First-principles data

HSE06 at r2SCAN's lattice predicts that P on Al's site in α-Al2O3 [R-3c] (charge -1, C3 symmetry) has an average P–O bond length over 3 bonds to the defect P of 1.888 angstrom.
HSE06 at r2SCAN's lattice gives P replacing Si next to Y replacing Hf in tetragonal HfSiO4 [I4_1/amd, no. 141] (charge -2, C1 symmetry) an average P–O bond length over 3 bonds to the defect P of 1.569 angstrom.